DFT results

Task: estimate the r²SCAN result for SnSi₇ [R3m] ((0001) biaxial strain, ε = -1%).
Answer: strain component in the direction normal to (0001) 0.426 %

Q: What does HSE06 give for Li₁₀N₃Br [P6̄m2] ((0001) biaxial strain, ε = +1%)?
A: The strain component in the direction normal to (0001) is -0.118 %.

Q: What does HSE06 give for ZnSe [R3m] (+2% biaxial strain in the (0001) plane)?
A: The strain component in the direction normal to (0001) is -1.168 %.

Task: estimate the r²SCAN result for GeSi₃ [R3m] ((0001) biaxial strain, ε = -1.6%).
Answer: strain component in the direction normal to (0001) 0.627 %

Q: What does r²SCAN give for KNaBa₂Br₆ [R3] ((0001) biaxial strain, ε = -0.75%)?
A: The strain component in the direction normal to (0001) is 1.070 %.

Q: What does r²SCAN give for MnNi₃Ga₂ [P3̄m1] ((0001) biaxial strain, ε = +0.75%)?
A: The strain component in the direction normal to (0001) is -0.423 %.

Task: estimate the r²SCAN result for Mg₂Y₂LuIn [P3̄m1] ((0001) biaxial strain, ε = -0.75%).
Answer: strain component in the direction normal to (0001) 0.188 %

Q: What does r2SCAN+D3(BJ) give for Sn₂SSeTe₂ [P3m1] ((0001) biaxial strain, ε = -1%)?
A: The strain component in the direction normal to (0001) is 1.167 %.